Computed values

With r²SCAN+rVV10, we obtain for a 5-layer stack of WSe2 in AbA BcB CaC BcB AbA stacking (sites labeled bottom to top, uppercase for anions and lowercase for cations) (remark: not checked against measurements) a valence band maximum relative to the vacuum above (at Γ) of -5.000 eV, a share of the valence band maximum on layer 1 from the bottom of 4 %, a share of the valence band maximum on layer 2 from the bottom of 24 %, a share of the valence band maximum on layer 3 from the bottom of 44 %, a share of the valence band maximum on layer 4 from the bottom of 24 % and a share of the valence band maximum on layer 5 from the bottom of 4 %. Calculations on 2L MoS<sub>2</sub> (3R, AbA/BcB) (at 4 GPa vertical pressure, sites listed from the bottom up, capitals for anions) with rev-vdW-DF2 (remark: not checked against measurements) yield a valence band maximum relative to the vacuum above of -5.475 eV and a conduction band minimum relative to the vacuum above of -4.560 eV. Calculations on a parallel-aligned InSe homobilayer with AbbA-BccB stacking order (-4% in-plane biaxial strain, sites labeled bottom to top, uppercase for anions and lowercase for cations) with optB86b-vdW (remark: not checked against measurements) yield a valence band maximum relative to the vacuum above of -6.042 eV and a conduction band minimum relative to the vacuum above of -4.403 eV. Calculations on an antiparallel bilayer of SnS2 in AbC AcB stacking (under a vertical pressure of 8 GPa, sites lettered from the bottom, anions in capitals) with r²SCAN+rVV10 (remark: not checked against measurements) yield a valence band maximum relative to the vacuum above (at 0.38 of the way from Γ to K) of -6.708 eV, a share of the valence band maximum on layer 1 from the bottom of 51 %, a share of the valence band maximum on layer 2 from the bottom of 49 %, a conduction band minimum relative to the vacuum above (at M) of -5.177 eV, a share of the conduction band minimum on layer 1 from the bottom of 24 % and a share of the conduction band minimum on layer 2 from the bottom of 76 %. With optB86b-vdW, we obtain for a stack of WSe2, MoSe2 and WSe2 (bottom to top) in AbA BaB AbA stacking (sites lettered from the bottom, anions in capitals, strained to a common lattice) (remark: not checked against measurements) a valence band maximum relative to the vacuum above of -5.168 eV and a conduction band minimum relative to the vacuum above of -4.078 eV. Calculations on a single GeS sheet adopting the SnS crystal structure (ε<sub>xx</sub> = ε<sub>yy</sub> = +4%, geometry optimized from a polar structure) with HSE06 on r²SCAN+rVV10 geometries (remark: not checked against measurements) yield a valence band maximum relative to the vacuum above (at Γ) of -5.636 eV and a conduction band minimum relative to the vacuum above (at 0.75 of the way from Γ to Y) of -3.000 eV. With optB86b-vdW, we obtain for single-layer GaS on top of polar single-layer α-In<sub>2</sub>Se<sub>3</sub> (2×2 on √3×√3 R30°, polar layer lattice-matched by strain and polarized away from GaS, contact on its octahedral side) (remark: not checked against measurements) a valence band maximum relative to the vacuum above of -6.245 eV and a conduction band minimum relative to the vacuum above of -5.664 eV. Calculations on a van der Waals stack of 5 WS<sub>2</sub> monolayers arranged as AbA BaB AbA BaB AbA (sites labeled bottom to top, uppercase for anions and lowercase for cations) with HSE06 on r²SCAN+rVV10 geometries (remark: not checked against measurements) yield a valence band maximum relative to the vacuum above (at Γ) of -5.537 eV, a share of the valence band maximum on layer 1 from the bottom of 6 %, a share of the valence band maximum on layer 2 from the bottom of 26 %, a share of the valence band maximum on layer 3 from the bottom of 37 %, a share of the valence band maximum on layer 4 from the bottom of 26 % and a share of the valence band maximum on layer 5 from the bottom of 6 %. Calculations on a parallel bilayer of boron phosphide on MoS2 in AbA Bc stacking (stacking notation starts at the bottom, capitals mark anions, common in-plane lattice imposed on the layers) with r²SCAN+rVV10 (remark: not checked against measurements) yield a valence band maximum relative to the vacuum above (at K) of -5.310 eV, a share of the valence band maximum on layer 1 from the bottom of 2 %, a share of the valence band maximum on layer 2 from the bottom of 98 %, a conduction band minimum relative to the vacuum above (at K) of -4.303 eV, a share of the conduction band minimum on layer 1 from the bottom of 8 % and a share of the conduction band minimum on layer 2 from the bottom of 92 %. Calculations on a stack of α-In2Se3-type In2S3 (fourfold side up), α-In2Se3-type In2S3 (fourfold side down) and α-In2Se3-type In2S3 (fourfold side down) (bottom to top) in AcBbA BcCaB CaAbC stacking (sites lettered from the bottom, anions in capitals) with optB86b-vdW (remark: not checked against measurements; rough, as the gap is nearly or fully closed) yield a valence band maximum relative to the vacuum above of -7.157 eV and a conduction band minimum relative to the vacuum above of -7.199 eV. With r²SCAN+rVV10, we obtain for a 4-layer stack of H-MoTe2 in AbA BcB CbC AcA stacking (sites labeled bottom to top, uppercase for anions and lowercase for cations) (remark: not checked against measurements) a valence band maximum relative to the vacuum above (at Γ) of -4.947 eV, a share of the valence band maximum on layer 1 from the bottom of 7 %, a share of the valence band maximum on layer 2 from the bottom of 43 %, a share of the valence band maximum on layer 3 from the bottom of 43 %, a share of the valence band maximum on layer 4 from the bottom of 7 % and a conduction band minimum relative to the vacuum above (at 0.60 of the way from Γ to K) of -3.943 eV. Calculations on monolayer GaSe-type AlTe on a polar monolayer of α-In2Se3 (1×1 on 1×1 cells, the polar layer strained to fit, the polar layer's dipole away from GaSe-type AlTe, which lies on its sixfold side) with optB86b-vdW (remark: not checked against measurements) yield a valence band maximum relative to the vacuum above of -5.363 eV and a conduction band minimum relative to the vacuum above of -5.131 eV.